Calculated properties

* ordered NaTa$_{0.5}$Nb$_{0.5}$N$_{2}$ [P2/m]: DFT (r2SCAN) formation energy per atom -1.1 eV/atom